PET-OMAD-S (machine-learned potential) run on Rb2KCu3As2 (#166) finished: elastic stiffness constant C44 = 7.52 GPa, Voigt-Reuss-Hill Poisson ratio ν_VRH = 0.372, isotropic aggregate V_P = 2.653 km s⁻¹, aggregate shear-wave velocity V_S = 1.196 km s⁻¹, θ_D from the mean sound velocity = 135.9 K
DFT (PBEsol) run on MgPb3S2Se2 (#166) finished: elastic stiffness constant C44 = 44.48 GPa, Voigt-Reuss-Hill Poisson ratio ν_VRH = 0.290, isotropic aggregate V_P = 3.700 km s⁻¹, aggregate shear-wave velocity V_S = 2.013 km s⁻¹, θ_D from the mean sound velocity = 228.9 K